Computed values

formula, system, method, remark, CBM weight on N [%], conduction band edge spin splitting (minority minus majority) [eV]
"4H-SiC:N (P63mc, 0.781% of Si sites, [N] = 3.8×10²⁰ cm⁻³)", "neutral dopant in a periodic supercell, quasi-cubic site with 4 C neighbors, undoped r2SCAN lattice parameters, Cs site symmetry, without SOC", TASK on r2SCAN geometries, "not checked against measurements; another form is close in energy, and other methods may prefer it", 1.2, 0.012